Simulation summary

At the r2SCAN level, zircon ThGeO4 shows a one-dimensional rms displacement of Th atoms at 0 K of 0.026 Å, a one-dimensional rms displacement of Ge atoms at 0 K of 0.034 Å and a one-dimensional rms displacement of O atoms at 0 K of 0.059 Å. According to r2SCAN, BaZn (Pm-3m) has a one-dimensional rms displacement of Ba atoms at 0 K of 0.046 Å and a one-dimensional rms displacement of Zn atoms at 0 K of 0.062 Å.